Simulation summary

HSE06 at r2SCAN's lattice predicts that a Li atom occupying a Ga lattice site in alpha-gallium mononitride (-2 charge state, C_3v configuration) has a ⟨d(Li–N)⟩ over 4 N neighbors of the defect Li of 2.035 Å.